DFT results

The (112) face of tetragonal AcAu₃Si in I4mm was studied in DFT-r2SCAN (remark: on the Si side of (112), O next to Ac, H to Ac and Si), where its DFT-r2SCAN reaction barrier for H₂O dissociation from the adsorbed molecular precursor equals 0.50 eV and its r2SCAN transition-state energy for H₂O dissociation equals -0.435 eV.